crystal	space group	case	functional	electronic density of states near the Fermi level (within about 0.4 eV) [states/eV per atom]
NiAs-type NiS	-	(112̄0) face, t_film = 3.4 Å	PBEsol	1.040
Pt2SSe3	P3m1	I substituting for Se (site 3 of 3), 16.7% I	SCAN	0.311
RuB2	Pmmn	neutral C interstitial, 24-atom cell	r2SCAN	0.249
Ba₂TaZrO₆	P4/mmm, tetragonal	-	PBEsol	0.185